SrLa₂Te₄ (space group I4̄2d); r²SCAN+rVV10; dE_g/dP -32.8 meV/GPa; calculated bandgap volume deformation potential αV 1.58 eV; calculated slope of the minimum direct gap vs. ln(V/V0) 1.31 eV; K 48.2 GPa
C₆H₆KNaO₇ (space group P1̄); r²SCAN+rVV10; dE_g/dP -43.8 meV/GPa; calculated bandgap volume deformation potential αV 0.93 eV; calculated slope of the minimum direct gap vs. ln(V/V0) 0.75 eV; K 21.3 GPa